Calculated properties

1. Bi adatom on Ti(0001): DFT-PBEsol (remark: the saddle is unconfirmed; the program warned about an electronic state) distance to the closest Ti atom at the transition state for the easiest surface hop 2.74 Å, transition-state height above the clean surface's topmost atom, for the lowest-barrier hop 2.23 Å, absolute Hirshfeld spin moment of the adatom at the saddle point of the easiest hop 0.00 μB